First-principles data

crystal & space group & case & method & net moment [μB per atom] & measured \\
\hline
VPt3S4Se4 & Pm & sheet, 1 layer & HSE06+D3 & 0.08 & - \\
Mo4ReS9Te & Cm & sheet, 2 layers & HSE06+D3(BJ) & 0.04 & - \\
hexagonal intermetallic UPdIn & P$\bar{6}$2m, hexagonal & - & r2SCAN meta-GGA & 0.87 & saturation moment per atom = 0.1 μB (ZrNiAl type, single crystal, square-up +-++- structure below 8.5 K, neutron diffraction) \\
EuCl2 & Pnma & - & r2SCAN meta-GGA & 2.33 & - \\